DFT results

r2SCAN+rVV10 predicts that monoclinic SrMg3SnN4 (space group Cm, monoclinic) (biaxially strained by +2.25% in the (001) plane) has a calculated direct band gap of 1.445 eV.
PBEsol gives trigonal In2Al4N3As3 (space group P3m1, trigonal) (using the In2Al4N3P3 cell parameters) (remark: without LO-TO splitting) a highest Γ-point phonon frequency of 716 1/cm.
r2SCAN gives tetragonal BaAl2Ge2 (space group I4/mmm, tetragonal) (remark: doubtful: it relaxed to a cell whose proportions differ from the given one's by over 8%) an E_form of -0.47 eV atom⁻¹.
r2SCAN gives tetragonal YTi2Ge2 (space group I4/mmm, tetragonal) an E_form of -0.76 eV atom⁻¹.
rVV10 predicts that monoclinic Pb2SnI6 (space group C2/m, monoclinic) (remark: without LO-TO splitting) has a highest Γ-point phonon frequency of 120 1/cm.
r2SCAN+rVV10 predicts that trigonal Zr2TiS3Se3 (space group P3m1, trigonal) has an elastic constant C13 of 9.41 GPa, an elastic constant C33 of 37.85 GPa, an elastic constant C44 of 11.21 GPa and a Poisson's ratio (Hill) of 0.221.
PET-OMat-S (machine-learned potential) gives WCo3Al2 (space group P4/mmm) (+1.5% biaxial strain in the (001) plane) (remark: without LO-TO splitting) a highest Γ-point phonon frequency of 372 1/cm.
HSE06 predicts that rhombohedral Ba2LaRuO6 (space group R-3, rhombohedral) (+2% strain along the [0001] axis, no transverse cell relaxation) (remark: not the ground state) has a magnetic moment per atom of 0.30 μB/atom.
PBEsol gives BaMgGa2Al (space group I-4m2) an E_form of -0.39 eV atom⁻¹.
rev-vdW-DF2 gives monoclinic Sc2InGaS6 (space group Pm, monoclinic) an E_form of -1.34 eV atom⁻¹.
PBEsol gives Na2SbO3F (space group I4mm) an electron effective mass m* of 0.40 m_0.
GAM predicts that rhombohedral H4SnNCl3 (space group R3, rhombohedral) (remark: without LO-TO splitting) has a highest Γ-point phonon frequency of 3499 1/cm.
PBEsol predicts that orthorhombic BaSrAg4Ge2Si2 (space group Amm2, orthorhombic) (biaxially strained by +1.5% in the (001) plane) has a cell volume per atom of 21.2 Å^3/atom.
SevenNet-l3i5 (machine-learned potential) predicts that monoclinic CuCdScS3 (space group Cm, monoclinic) (using the CuCdGaS3 cell parameters) (remark: without LO-TO splitting) has a highest Γ-point phonon frequency of 359 1/cm.
PBEsol predicts that tetragonal HfGa2Al (space group I4/mmm, tetragonal) has a bulk modulus K of 111 GPa.
MS2 gives orthorhombic IrPdO4 (space group Cmmm, orthorhombic) a calculated band gap of 0.00 eV.
PET-OMat-S (machine-learned potential) gives triclinic CoSnCl5F (space group P1, triclinic) a cell volume per atom of 22.6 Å^3/atom.
rSCAN predicts that CaCu4Cd (space group F-43m) has a density of states N(E) averaged over approximately EF ± 0.2 eV of 0.546 states/eV per atom.
WC gives orthorhombic HfTiB4 (space group Pmmm, orthorhombic) a density of states N(E) averaged over approximately EF ± 0.2 eV of 0.121 states/eV per atom.
LDA predicts that tetragonal Fe2CuAl3 (space group P4/mmm, tetragonal) (under uniaxial strain of +0.75% in the [110] direction) has a calculated band gap of 0.00 eV.
PBEsol predicts that rhombohedral CdMg3STe3 (space group R3m, rhombohedral) has a bulk modulus K of 42 GPa.
r2SCAN+rVV10 gives NbCoGa2 (space group P4/mmm) (on the lattice of VCoGa2) a magnetic moment per atom of 0.12 μB/atom.
r2SCAN predicts that CdSiBi2 (space group I-42d) (-1% uniaxial strain along [100]) (remark: without LO-TO splitting) has a highest Γ-point phonon frequency of 299 1/cm.
PET-OMat-S (machine-learned potential) predicts that tetragonal TiSiC2 (space group P-4m2, tetragonal) has a softest optical mode frequency at q = 0 (negative if unstable) of 241.2 1/cm.